Compound; System; Theory; Remark; Result
reaction Ti(CH3CH(CH3)O)2(NH3)* → Ti(CH3CH(CH3)OH)(CH3CH(CH3)O)(NH2)* on N/Ti-terminated TiN(100); -; r2SCAN+rVV10//rev-vdW-DF2; the same calculation in rev-vdW-DF2 missed its lab check; activation barrier relative to the adsorbed reactant 1.04 eV
cyclo[CCCHCHCH]* → CCHCHCHC* on the Al-terminated (110) slab of Al₃Ta; -; RPBE//rev-vdW-DF2; -; activation barrier relative to the adsorbed reactant 0.82 eV
decomposition of chemisorbed or physisorbed CHOH to surface-bound COH and H on Al/Ir-terminated IrAl(110); -; optB88-vdW//rev-vdW-DF2; the same calculation in rev-vdW-DF2 missed its lab check; activation barrier relative to the adsorbed reactant 1.09 eV
reaction Rh(EtCp)(cod)* → Rh(cyclo[C(CHCH3)CHCHCHCH])(cod)* + H* on Rh(111) precovered with 1.3 (EtCp) per nm²; 1.57 nm² cell, cod: 1,5-cyclooctadiene; rev-vdW-DF2; this method missed its lab check on clean surfaces' barriers; "activation barrier relative to the adsorbed reactant 0.41 eV; change in transition-state energy from the clean surface, with both energies relative to the gas 0.36 eV"
reaction cyclo[C(C(C)(CH))CHCHCCHCH]* → CHCHC(C(C)(CH))CHCHC* on Ru(10-11); -; optB88-vdW//rev-vdW-DF2; the same calculation in rev-vdW-DF2 missed its lab check; activation barrier relative to the adsorbed reactant 1.07 eV
the reaction Mo(N(CH3)2)2(NH)* → Mo(HN(CH3)2)(N(CH3)2)N* on Mo/N-terminated β-Mo2N(001); -; r2SCAN+rVV10//rev-vdW-DF2; the same calculation in rev-vdW-DF2 missed its lab check; activation barrier relative to the adsorbed reactant 1.68 eV
MoOBr₃* → MoOBr₂* + Br* on Mo(111); -; RPBE//rev-vdW-DF2; -; activation barrier relative to the adsorbed reactant 0.01 eV
SiFI₂* dissociation to SiFI* and I* on C54-phase TiSi₂(131) with mixed Si/Ti termination (indexed with a < b < c); -; optB88-vdW//rev-vdW-DF2; "the same calculation in rev-vdW-DF2 missed its lab check; the barrier may be far too high, as the path may not begin at the reactant's lowest pose"; activation barrier relative to the adsorbed reactant 0.26 eV